DFT results

Within DFT (r2SCAN), F6 Hg1 Rb2 in No. 225 (-1.6% uniaxial strain along [001]) (remark: doubtful: the average over energy may be far from the value at the Fermi level itself, and can even change the other way) is found to have a DOS near EF (about ±0.2 eV) of 0.952 states/eV per atom.
Within hybrid DFT (HSE06), Ti4CoAu8Al3 in P4/mmm (at 8 GPa) is found to have a net magnetic moment μ of 0.36 Bohr magnetons per atom.
Po1 S1 Zr1 in No. 62 was studied in r2SCAN+rVV10, where its cell volume per atom equals 28.4 Å³/atom.
Re4 Ta1 W2 in No. 107 was studied in DFT (LDA), where its DOS near EF (about ±0.2 eV) equals 0.821 states/eV per atom.
Within DFT (r2SCAN), ordered BaSi0.25Ge0.75 in No. 8 (+0.8% uniaxial strain along [010]) is found to have a cell volume per atom of 32.9 Å³/atom.
Within r2SCAN+D3(BJ), C10H4N4S4 in No. 14 (at 2 GPa) (remark: doubtful) is found to have a reciprocal of the direction-averaged inverse hole effective mass of 0.910 m₀.
Na1 S2 Sc1 in No. 194 was studied in RPA@r2SCAN, where its formation energy equals -2.09 eV atom⁻¹.
Te1 Zr1 in No. 186 was studied in vdW-DF-cx, where its ΔE relative to P-6m2 equals 599.4 meV per atom.
Within rVV10, SiH3BrClF in Pnma (remark: without LO-TO splitting) is found to have a highest-frequency Γ mode without LO–TO splitting of 2245 cm^-1.
Br1 Sb1 Se1 in No. 156 (P3m1 order with 12% unlike pairs) was studied in rSCAN (remark: doubtful: it includes the strain energy of another functional's geometry), where its energy difference ΔE with respect to the P63mc ordered configuration equals 172.5 meV per atom.
Hf3 Pt1 Se8 in No. 164 was studied in HSE06+D3(BJ), where its calculated VBM–CBM gap equals 0.82 eV.
Ag1 Al1 Co1 Ti1 in No. 119 was studied in PET-OMat-S (machine-learned potential), where its lowest zone-center optical phonon frequency (negative if imaginary) equals 117.2 cm^-1.